Simulation summary

Q: What does HSE give for the (010) facet of SnAg2Se3 (Cmc21, No. 36) (11.0-Å-thick slab)?
A: The surface energy is 0.21 J/m2.

Q: What does r²SCAN give for a Ti-for-vanadium substitution (site 2 of 3) in Ru4V3Sc (P4/mmm, No. 123) (1 out of 12)?
A: The lattice constant a is 4.290 Å, the lattice constant c is 6.096 Å, the mean distance from the doped site to its 8 nearest neighbours is 2.675 Å and the change in volume per atom is 0.533 %.

Q: What does r²SCAN give for the (010) surface of CsClF2 (Pnnm) (7.6 Å film)?
A: The surface energy is 0.10 J/m2.

Q: What does PBEsol+DMFT give for HfV2B6 (P6/mmm)?
A: The calculated band gap is 0.00 eV.